formula; symmetry; case; functional; result
BaRuO3; P6_3mc, no. 186; +1.5% biaxial strain in the (10-10) plane; r2SCAN; calculated band gap 0.00 eV
TiRhP; Pnma, no. 62; on the lattice of ZrRhP; HSE06; calculated band gap 0.00 eV
ScAlN2; Cm, no. 8; -; LDA; hole mass (harmonic mean over directions) 0.330 m_e
Na3Zn; Fm-3m; -; r2SCAN; volume 27.4 Å³ per atom